HSE gives a film, in (100) orientation, of Ta2WMo6 (slab thickness of about 12 Å, indexed in the ordered cell, Mo atoms nearest the surface replaced with Nb) a calculated band gap of 0.00 eV.
HSE predicts that Cs3RbBr4 (I4/mmm) has a calculated widest gap near the Fermi level of 5.417 eV and a calculated gap between filled and empty levels of 5.417 eV.
GGA-PBEsol gives V2Al3 (C2/m) (remark: doubtful: the average over energy may be far from the value at the Fermi level itself, and can even change the other way) a density of states within about 0.4 eV of the Fermi level of 0.492 states/eV per atom.
HSE predicts that carbon incorporated on the phosphorus sublattice in tetragonal ordered Ga1.5Al1.5N2P (P-4m2) (substituted fraction x = 1/8) (remark: doubtful) has a net spin moment of the cell of 0.000 μB and a largest spin moment on one atom of 0.000 μB.